DFT results

r2SCAN ΔSCF on r2SCAN+rVV10 geometries run on amorphous HfO2 with 6.7 OH per nm², surface Hf atom (bonded to 6 O, and to Cl of the adsorbate; 3.3 Å below the adsorbate-free surface's top heavy atom; one of 2 alike) beside intact adsorbed ZrCl4, coverage 0.84 per nm² (remark: its lab check passed, but had no case like this; one small patch, and a learned potential made the glass; its calibration, in a metal, may not carry over; a bond of the surface opens; less sure for a transition metal in a compound) finished: Hf 4f7/2 core-electron binding energy (CEBE) from the adsorbate-free substrate's vacuum level on a scale anchored to one measured line = 20.70 eV